{"compound": "Ti3AlN", "space_group": "Pm-3m", "method": "DFT-PBE", "mean atomic volume [Å3/atom]": 14.1}
{"compound": "Hf4CN3", "space_group": "No. 65", "system": "+2% (100) biaxial strain", "method": "DFT-r2SCAN", "mean density of states in a window of roughly ±0.2 eV centred on E_F [states/eV per atom]": 0.250, "total energy per atom referenced to zero strain [meV/atom]": 16.33, "avg. in-plane stress (+ = tension) [GPa]": 10.82}
{"compound": "K2PtC2", "space_group": "P-3m1", "method": "GW (G₀W₀@PBE)", "computed VBM–CBM gap [eV]": 1.58}
{"compound": "Mn2Na2AsSb", "space_group": "No. 99", "system": "-2.25% (001) biaxial strain", "method": "DFT-PBEsol", "cell length a [Å]": 4.069, "lattice parameter c [Å]": 7.368, "ρ_calc [g/cm^3]": 4.799, "average nearest-neighbor distance [Å]": 2.706, "shortest As–X distance (X in the first shell) [Å]": 2.486, "maximum first-shell bond length around arsenic [Å]": 2.486}